DFT results

At the PBEsol on HSE06 geometries level, a pair made of antisite Si on the C sublattice and B on the C site in 4H-silicon carbide (4H polytype, charge 0, spin 1/2, on the quasi-cubic site of C and the quasi-cubic site of C, about C1 symmetry, nucleus: Si with 3 C at 1.87 to 1.88 Å and 1 Si at 2.20 Å, 4.91 Å from the atom with the most spin) (remark: the isotropic part lacks core polarization) shows a ²⁹Si isotropic hyperfine coupling constant of -28.6 MHz and a b(²⁹Si) (A∥ = a + 2b) of -8.32 MHz.
According to r2SCAN on HSE06 geometries, a pair made of Ni at an interstitial site and Zn at a substitutional site in silicon-I (charge 0, spin 1, about C3v symmetry, nucleus: Si with 4 Si at 2.34 to 2.37 Å and 1 Ni at 2.59 Å, 2.59 Å from the atom with the most spin, mean of 3 alike) (remark: the ground state is unsure; the isotropic part lacks core polarization) has a ²⁹Si isotropic hyperfine coupling constant of 3.29 MHz and a b(²⁹Si) (A∥ = a + 2b) of 0.69 MHz.
According to hybrid DFT (HSE06), a pair made of Al on the Si site and Al on the Si site in beta-silicon nitride (P63/m) (charge -1, spin 1/2, about Cs symmetry, nucleus: Si with 4 N at 1.69 to 1.75 Å, 4.32 Å from the atom with the most spin, mean of 2 alike) (remark: the isotropic part lacks core polarization) has a ²⁹Si isotropic hyperfine coupling constant of 0.95 MHz and a b(²⁹Si) (A∥ = a + 2b) of -0.16 MHz.
According to DD-PBE0 on HSE06 geometries, a pair made of Sn on the Si site and Hf on the Si site in alpha-quartz silica (charge +1, spin 1/2, about C1 symmetry, nucleus: Si with 4 O at 1.60 to 1.62 Å, 4.67 Å from the atom with the most spin) (remark: the isotropic part lacks core polarization) has a ²⁹Si isotropic hyperfine coupling constant of 0.61 MHz and a b(²⁹Si) (A∥ = a + 2b) of -0.12 MHz.
According to hybrid DFT (HSE06), a pair made of antisite N on the O sublattice and antisite N on the O sublattice in sinoite (disilicon dinitride oxide) (charge +1, spin 1/2, about Cs symmetry, nucleus: Si with 4 N at 1.69 to 1.84 Å, 2.7 Å from the atom with the most spin, mean of 2 alike) (remark: the isotropic part lacks core polarization) has a ²⁹Si isotropic hyperfine coupling constant of 12.7 MHz and a b(²⁹Si) (A∥ = a + 2b) of -0.86 MHz.
According to r2SCAN on HSE06 geometries, a pair made of Ti on the Hf site and Al on the Si site in zircon-type hafnium silicate (charge +1, spin 1, about C1 symmetry, nucleus: Si with 4 O at 1.60 to 1.65 Å, 3.47 Å from the atom with the most spin) (remark: the isotropic part lacks core polarization) has a ²⁹Si isotropic hyperfine coupling constant of 8.34 MHz and a b(²⁹Si) (A∥ = a + 2b) of 0.25 MHz.